DFT results

A surface Co atom (bonded to 9 Co, and to Cl and In of the adsorbate; 0.1 Å above the adsorbate-free surface's top heavy atom) beside reacted InCl3 (split into In (on Co) and 3 × Cl (on Co)) on pristine cobalt (0001) substrate (1.19 nm⁻² coverage) was studied in PBEsol ΔSCF on r²SCAN+rVV10 geometries (remark: its lab check passed, but had no case like this; its calibration, in a metal, may not carry over; other products may be lower; about the mean of a spin-split line), where its binding energy of the Co 2p3/2 photoemission line (zero at the Fermi level, calibrated using one measured line) equals 778.14 eV.